{"formula": "RhPd6Pt12", "sg": "R-3", "xc": "r2SCAN", "rhodium 4d occupation number per atom": 8.1, "EF-referenced center of mass of the occupied Rh 4d partial DOS [eV]": -2.65, "palladium 4d occupation number per atom": 9.2, "EF-referenced center of mass of the occupied Pd 4d partial DOS [eV]": -2.78, "platinum 5d occupation number per atom": 8.9, "EF-referenced center of mass of the occupied Pt 5d partial DOS [eV]": -3.35}
{"formula": "Ca2Cu4GaGe3", "sg": "P-4m2", "xc": "r2SCAN", "germanium 4s occupation number per atom": 1.6, "EF-referenced center of mass of the occupied Ge 4s partial DOS [eV]": -8.69, "germanium 4p occupation number per atom": 3.5, "EF-referenced center of mass of the occupied Ge 4p partial DOS [eV]": -2.93}
{"formula": "Sr2ZnGe3", "sg": "Fmmm", "xc": "r2SCAN", "zinc 3d occupation number per atom": 9.9, "EF-referenced center of mass of the occupied Zn 3d partial DOS [eV]": -8.12, "germanium 4s occupation number per atom": 1.5, "EF-referenced center of mass of the occupied Ge 4s partial DOS [eV]": -9.18, "germanium 4p occupation number per atom": 3.5, "EF-referenced center of mass of the occupied Ge 4p partial DOS [eV]": -3.10}
{"formula": "NbMn4Ga", "sg": "F-43m", "xc": "r2SCAN", "niobium 4d occupation number per atom": 4.4, "EF-referenced center of mass of the occupied Nb 4d partial DOS [eV]": -2.42, "manganese 3d occupation number per atom": 5.8, "EF-referenced center of mass of the occupied Mn 3d partial DOS [eV]": -2.40, "gallium 4s occupation number per atom": 1.2, "EF-referenced center of mass of the occupied Ga 4s partial DOS [eV]": -7.55}
{"formula": "PuBrF", "sg": "P4/nmm", "xc": "r²SCAN+U", "plutonium 6d occupation number per atom": 0.9, "EF-referenced center of mass of the occupied Pu 6d partial DOS [eV]": -6.76, "plutonium 5f occupation number per atom": 5.9, "EF-referenced center of mass of the occupied Pu 5f partial DOS [eV]": -0.45, "bromine 4p occupation number per atom": 5.2, "EF-referenced center of mass of the occupied Br 4p partial DOS [eV]": -5.70}
{"formula": "C6H6CuIN2O", "sg": "P2_1/c", "xc": "r²SCAN+rVV10", "nitrogen 2p occupation number per atom": 3.2, "N 2p-band center vs. VBM (occupied states) [eV]": -6.34, "hydrogen 1s occupation number per atom": 0.6, "H 1s-band center vs. VBM (occupied states) [eV]": -7.89, "iodine 5p occupation number per atom": 5.5, "I 5p-band center vs. VBM (occupied states) [eV]": -3.14}
{"formula": "Ca2BiIrO6", "sg": "R-3", "xc": "r2SCAN", "oxygen 2p occupation number per atom": 5.1, "O 2p-band center vs. VBM (occupied states) [eV]": -3.69}
{"formula": "NaBa6", "sg": "P-1", "xc": "r2SCAN", "barium 5p occupation number per atom": 6.0, "Ba 5p-band center vs. VBM (occupied states) [eV]": -14.78}